Compound, Symmetry, System, Functional, Remark, Result, expt.
HgP2, P43212, "(001) surface, 19.6 Å slab", HSE, -, calculated direct band gap 2.131 eV, -
Sc2InAlC, P4/mmm, -, r2SCAN+SOC, -, D(E) averaged from about 0.4 eV below to about 0.4 eV above E_F 0.232 states/eV per atom, -
CdHg3Se4, I-42m, "As substituting for Se, 1 in 16", SCAN+rVV10, "doubtful: the moment doesn't fit the electron count, so bands are partly filled on this k-mesh", calculated energy gap between occupied and unoccupied states 0.000 eV, -
SrCu2O2, I41/amd, "boron incorporated on the copper sublattice, 5% B doping", r²SCAN, -, calculated maximum bandgap in the neighbourhood of the Fermi energy 1.640 eV; calculated energy gap between occupied and unoccupied states 1.640 eV, "undoped SrCu2O2 (tetragonal, I41/amd): band gap = 3.3 eV (direct)"